crystal & case & method & remark & ionisation energy I from bulk E$_v$ at the surface with positive bound charge [eV] & bulk-referenced ionization potential of the negatively polarized surface [eV] \\
\hline
a free-standing (101) film of 8 cation layers cut from polar orthorhombic (Pca21) ZrO2 & polar axis c, with 1 × (O replaced by NH) on each face per 37 Å² cell & HSE06 on r²SCAN+rVV10 geometries & this method missed its lab check; it may have no barrier to the lower form; sensitive to the arrangement of H; only metastable; the k-mesh can miss a band edge & 6.05 & 8.48 \\